Computed values

DFT (r2SCAN) gives Mn4FeGe (manganese iron germanide) in #141 a magnetic moment of 0.00 μB/atom.
the learned potential PET-MAD (on structures that it relaxed and DFT didn't) predicts that alpha-Li3BN2 (ion: Li, by: vacancy) has a vacancy-mediated Li migration barrier (MLIP) of 0.48 eV and a ML-potential V_Li diffusion barrier E_mig for transport in all three directions of 0.48 eV.
DFT (r2SCAN) gives CsZnSbTeSe2 in #36 a magnetic moment of 0.00 μB/atom.
r2SCAN+rVV10 gives NiCoTe4 in P2/m a heat of formation of -0.22 eV/atom.
r2SCAN+U predicts that Na4FeAu3O8 (sodium iron gold oxide) in #12 has a density of 6.92 g/cm³ and a ΔE vs. competing phases of 70 meV per atom.
r2SCAN+D4 gives C6H2O2Cl2 in #14 a density of 1.88 g/cm³ and a ΔE vs. competing phases of 332 meV per atom.
DFT (PBE) gives MgFe2O4 (magnesium iron oxide) in #160 a max. atomic moment of 3.60 μ_B, a magnetization of 0.00 T, an abs(P(EF)) of 0.0 % and an energetic preference for ferromagnetism over the lowest-lying alternative ordering of -67 meV per magnetic atom. In experiments on MgFe2O4 (spinel, Fd-3m), the ordered moment is 3.89 μB (for Fe, Fe3+ on tetrahedral A site, 14 mol% Mg on A sites, neutron diffraction) and the saturation magnetisation is 0.138 T (298 K, depends on heat treatment).
PBEsol against the same mixture gives Ca3HgTl in Pmc21 (compare: mixture) a PBEsol energy relative to the mixture of competing phases of 25 meV per atom.
PBE+U predicts that NiFeO(PO4) in #15 has a max. atomic moment of 3.89 μ_B, a magnetization of 0.00 T and an energetic preference for ferromagnetism over the lowest-lying alternative ordering of -75 meV per magnetic atom.
DFT (PBE) gives V2P (vanadium phosphide) in #129 a volume per atom of 12.8 Å3/atom.
DFT (r2SCAN) gives intermetallic W4Co2Ni3Be3 in #38 a volume per atom of 11.4 Å3/atom.
r2SCAN+rVV10 gives Fr4TlBr5 (francium thallium bromide) in #166 a magnetic moment of 0.00 μB/atom.
r2SCAN+rVV10 gives intermetallic CsSrBi in #216 a volume per atom of 50.7 Å3/atom.
HSEsol predicts that Tl4CdF6 (thallium cadmium fluoride) in #139 has a heat of formation of -1.85 eV/atom.
DFT (r2SCAN) predicts that Na2C2O4 in #2 (element: Na) has a principal EFG component Vzz at Na of 0.93 10²¹ V/m², a sodium quadrupole asymmetry parameter of 0.32, a ²³Na quadrupolar coupling constant of 2.34 MHz and a ²³Na NQR frequency of 1.19 MHz.
r2SCAN+rVV10 gives NaGe2VO6 in #15 a max. atomic moment of 1.49 μ_B, a magnetization of 0.00 T and an energetic preference for ferromagnetism over the lowest-lying alternative ordering of -10 meV per magnetic atom.